| Formula | Theory | Remark | E(step foot) − E(terrace) [eV] |
|---|---|---|---|
| stepped Nb(110) surface with a single Ni adatom at a close-packed step | RPBE | the slab's magnetism may be an artefact | -0.445 |
| a single Zn adatom at a B step (with a triangular microfacet) of Al(111) | r²SCAN+rVV10 | - | -0.710 |
| single Cr adatom at a triangular-microfacet step edge (B step) on the (111) face of Cu | r²SCAN+rVV10 | - | -0.643 |
| single Cu adatom at a triangular-microfacet step edge (B step) on the (111) face of Ag | r²SCAN+rVV10 | - | -0.617 |
| a single Rh adatom at an A step (with a square microfacet) of Au(111) | RPBE | the adatom is metastable, as it's lower once it enters or rearranges the surface | -0.875 |
| single adatom of Bi at a step of type A (square microfacet) on Pd(111) | RPBE | the slab's magnetism may be an artefact | -0.725 |